Simulation summary

Calculations on C7H12AlBCl6N2 (P21, #4) with r²SCAN+rVV10 yield an unsigned quadrupole coupling constant (QCC) of B of 2.68 MHz and a highest-frequency B NQR line of 1.42 MHz. With r²SCAN+U, we obtain for MnTi2SbO8 (Cmmm, #65) an unsigned quadrupole coupling constant (QCC) of Ti of 18.0 MHz, a highest-frequency Ti NQR line of 3.62 MHz, a principal component of the electric field gradient at the antimony site of -6.32 ×10²¹ V/m², a quadrupole asymmetry parameter for antimony of 0.34, an unsigned quadrupole coupling constant (QCC) of Sb of 83.0 MHz and a highest-frequency Sb NQR line of 24.4 MHz. Calculations on Ti3Zn2In (P4/mmm, #123) with r²SCAN yield an unsigned quadrupole coupling constant (QCC) of In of 222 MHz and a highest-frequency In NQR line of 37.1 MHz. Calculations on MnCoP2 (Pmn21, #31) with r²SCAN yield an unsigned quadrupole coupling constant (QCC) of Co of 7.23 MHz and a highest-frequency Co NQR line of 1.54 MHz. Calculations on C20H20Cl2MnN4O2 (P-1, #2) with r²SCAN+rVV10 yield an unsigned quadrupole coupling constant (QCC) of O of 8.74 MHz, a highest-frequency O NQR line of 2.44 MHz, a principal component of the electric field gradient at the chlorine site of 5.20 ×10²¹ V/m², a quadrupole asymmetry parameter for chlorine of 0.41, an unsigned quadrupole coupling constant (QCC) of Cl of 10.3 MHz and a highest-frequency Cl NQR line of 5.28 MHz. With r²SCAN, we obtain for SrScPO (Pmc21, #26) an unsigned quadrupole coupling constant (QCC) of Sc of 24.9 MHz, a highest-frequency Sc NQR line of 4.78 MHz, a principal component of the electric field gradient at the phosphorus site of 1.17 ×10²¹ V/m², a quadrupole asymmetry parameter for phosphorus of 0.33, a principal component of the electric field gradient at the oxygen site of 0.82 ×10²¹ V/m² and a quadrupole asymmetry parameter for oxygen of 0.61. With r²SCAN+rVV10, we obtain for C13H11NO (P-1, #2) an unsigned quadrupole coupling constant (QCC) of N of 3.59 MHz and a highest-frequency N NQR line of 2.92 MHz. With r²SCAN, we obtain for Hf3NiRh2InAl2 (Amm2) an unsigned quadrupole coupling constant (QCC) of Al of 3.42 MHz and a highest-frequency Al NQR line of 0.948 MHz. Calculations on Cs2ThBr4Cl2 (C2/m) with r²SCAN+rVV10 yield an unsigned quadrupole coupling constant (QCC) of Th of 1026 MHz, a highest-frequency Th NQR line of 307 MHz, a principal component of the electric field gradient at the bromine site of 2.41 ×10²¹ V/m², a quadrupole asymmetry parameter for bromine of 0.39, an unsigned quadrupole coupling constant (QCC) of Br of 18.0 MHz and a highest-frequency Br NQR line of 9.22 MHz. With r²SCAN+rVV10, we obtain for C12H8N6O2S (C2/c, #15) an unsigned quadrupole coupling constant (QCC) of S of 13.0 MHz and a highest-frequency S NQR line of 6.82 MHz. Calculations on La3CoRu (P21/m, #11) with r²SCAN yield an unsigned quadrupole coupling constant (QCC) of Ru of 149 MHz and a highest-frequency Ru NQR line of 40.8 MHz. With r²SCAN, we obtain for α-cristobalite GeO2 an unsigned quadrupole coupling constant (QCC) of O of 7.54 MHz and a highest-frequency O NQR line of 2.14 MHz. With r²SCAN, we obtain for CuMgO2 (Cmme, #67) an unsigned quadrupole coupling constant (QCC) of Mg of 6.70 MHz and a highest-frequency Mg NQR line of 2.01 MHz. With r²SCAN, we obtain for K2Zr(PO4)2 (P-3) an unsigned quadrupole coupling constant (QCC) of Zr of 1.20 MHz, a highest-frequency Zr NQR line of 0.361 MHz, a principal component of the electric field gradient at the phosphorus site of -2.81 ×10²¹ V/m² and a quadrupole asymmetry parameter for phosphorus of 0.00. Calculations on Y2RhAl3 (R-3m, #166) with r²SCAN yield an unsigned quadrupole coupling constant (QCC) of Al of 4.54 MHz and a highest-frequency Al NQR line of 1.22 MHz. With r²SCAN, we obtain for BaPtCu (P-6m2, #187) an unsigned quadrupole coupling constant (QCC) of Cu of 33.8 MHz and a highest-frequency Cu NQR line of 16.9 MHz.